Simulation summary

| Compound | Symmetry | System | Method | Remark | Result |
|---|---|---|---|---|---|
| ferroelectric LiNbO3 | R3c | Mg on Nb's site | DD-RSH-CAM | this charge state isn't settled | d_min(Mg–O), q = +3 1.87 Å; Mg dopant offset from the lattice site at q = +3 0.70 Å |
| baddeleyite-type HfO2 | - | magnesium in an interstitial position (Mg_i) | r²SCAN | the guest may have taken a host atom's site; this charge state isn't settled | d_min(Mg–O), q = -2 1.94 Å |